Simulation summary

An Er atom occupying a Si lattice site (Er_Si) in 3C-SiC (charge state -1) was studied in GGA-PBEsol (remark: from a small supercell, whose images affect the defect strongly), where its radial distance R of the 4 nearest C atoms from Er equals 2.18 angstrom and its force constant k of the Er–C stretch (4 nearest C atoms) equals 13.3 eV/Å².